Q: What does PBEsol+U give for Mo₂MgO₄ (Fd-3m) (remark: without LO-TO splitting)?
A: The highest phonon wavenumber at q = 0 (without LO–TO splitting) is 603 cm⁻¹.

Q: What does DFT-r2SCAN give for ditantalum pentoxide (Cmcm) (remark: without LO-TO splitting)?
A: The highest phonon wavenumber at q = 0 (without LO–TO splitting) is 904 cm⁻¹.

Task: estimate the r²SCAN+U result for VZnSF₅ (P-1) (remark: without LO-TO splitting).
Answer: highest phonon wavenumber at q = 0 (without LO–TO splitting) 631 cm⁻¹

Q: What does DFT-r2SCAN give for Pr₂NCl₃ (Ibam) (remark: has imaginary modes; without LO-TO splitting)?
A: The highest phonon wavenumber at q = 0 (without LO–TO splitting) is 611 cm⁻¹.

Task: estimate the r²SCAN+U result for Cr(PO4)F (C2/c) (remark: without LO-TO splitting).
Answer: highest phonon wavenumber at q = 0 (without LO–TO splitting) 1051 cm⁻¹

Q: What does r²SCAN+U give for CoMgSrF₆ (P-31c) (remark: without LO-TO splitting)?
A: The highest phonon wavenumber at q = 0 (without LO–TO splitting) is 522 cm⁻¹.

Q: What does r²SCAN+U give for ZrMn₂Sr₃O₉ (P-3m1) (remark: has imaginary modes; without LO-TO splitting)?
A: The highest phonon wavenumber at q = 0 (without LO–TO splitting) is 840 cm⁻¹.

Task: estimate the DFT-r2SCAN result for Ba2Sr3CaMg2Si4O16 (Pm) (remark: has imaginary modes; without LO-TO splitting).
Answer: highest phonon wavenumber at q = 0 (without LO–TO splitting) 1020 cm⁻¹